DFT results

PBE0 gives the Hf–vacancy complex (Hf_In–V_Zn) in ZnGaInO4 (P2/m, No. 10) (chemically ordered alloy) a binding energy (positive = bound) for (Hf_In-V_Zn)′ from Hf_In^• + V_Zn′′ of 0.92 eV.
r2SCAN+rVV10 gives the (0001) surface plane of Sb2Se2S (R-3m, No. 166) (Se termination above Sb) a surface energy per unit area of 0.16 J/m².